Computed values

AuAg3In2 (P-6m2), at 4 GPa by PBEsol -> N(E) within ~0.2 eV of EF 0.219 states/eV per atom
Nb4SiCN2 (C2/m) by PBEsol -> N(E) within ~0.2 eV of EF 0.379 states/eV per atom
B1 yttrium monoselenide, -1% equibiaxial strain in (001) by r²SCAN+rVV10 -> N(E) within ~0.2 eV of EF 0.474 states/eV per atom, Fermi velocity averaged over the Fermi surface 8.777 10⁵ m/s, energy difference ΔE with respect to the unstrained lattice 3.505 meV atom⁻¹, direction-averaged in-plane stress σip (positive for tension) -2.443 GPa
ScB3N4 (Pmm2) by r²SCAN+rVV10 -> N(E) within ~0.2 eV of EF 0.094 states/eV per atom
SnSb2P2I2 (R3m) by r²SCAN+D3(BJ) -> N(E) within ~0.2 eV of EF 0.530 states/eV per atom
SnPb5Si2 (P3m1) by r²SCAN+SOC -> N(E) within ~0.2 eV of EF 0.200 states/eV per atom
Sn2PbSi (P3m1), with the lattice vectors of Sn2GeSi by r²SCAN+rVV10 -> N(E) within ~0.2 eV of EF 0.142 states/eV per atom
delta-WN (P-6m2) by r2SCAN -> N(E) within ~0.2 eV of EF 0.485 states/eV per atom, Fermi velocity averaged over the Fermi surface 7.380 10⁵ m/s, GH 187.6 GPa, Young's modulus (Voigt–Reuss–Hill average) 489.2 GPa, c11 697.4 GPa, c12 204.4 GPa; vs experiment: WN (phase not stated): Young's modulus = 390 GPa (single crystal)
HfTe2 (P-3m1) by r²SCAN+rVV10 -> N(E) within ~0.2 eV of EF 0.230 states/eV per atom, Fermi velocity averaged over the Fermi surface 4.757 10⁵ m/s
NaCl-type tin monophosphide by PBE (remark: doubtful) -> N(E) within ~0.2 eV of EF 0.329 states/eV per atom
TaWCSi (R3m), +2% (0001) biaxial strain, out-of-plane dimension fixed by LDA -> N(E) within ~0.2 eV of EF 0.743 states/eV per atom, Fermi velocity averaged over the Fermi surface 4.014 10⁵ m/s
TiReS3Te (P3m1) by vdW-DF-C09 -> N(E) within ~0.2 eV of EF 0.800 states/eV per atom